Formula & System & Method & Remark & Most stable defect charge state with the Fermi energy at the valence-band maximum of Al$_{0.25}$Ga$_{0.75}$N [e] & Stable defect charge state at E$_F$ = E$_C$ of Al$_{0.25}$Ga$_{0.75}$N [e] \\
\hline
interstitial H near the interface of Si$_3$N$_4$ on the polar faces of Al$_{0.25}$Ga$_{0.75}$N & 0.1 Å into the amorphous Si3N4 from interface 2, the N face, (000-1), of Al0.25Ga0.75N against Si3N4, bonded to 1 N at charge +1, bonded to 1 Si at charge -1 & HSE06 & one site in one model; shallow levels aren't counted & 1 & -1 \\
Ga dangling bond (backed by three N) with added SH near the interface of Al2O3 on Al0.25Ga0.75N(0001) & 0.8 Å into the Al0.25Ga0.75N from interface 1, the Ga face, (0001), of Al0.25Ga0.75N against Al2O3 & TASK & one site in one model; shallow levels aren't counted; a lower structure may be missing; the passivant also bonds to other atoms; the passivant doesn't stay bonded at the defect; the defect moves or rebonds away from this site; a nearby site is lower; a lower state of another sort isn't counted; its depth differs with its charge & 1 & 0.00 \\